Formula  Symmetry  Theory  Remark  Energy of mixing from ScTaO4 and InTaO4 in the Cmc21 structure [meV/atom]
ScInTa₂O₈  Cm  DFT-PBE  doubtful: it includes the strain energy of another functional's geometry  12.73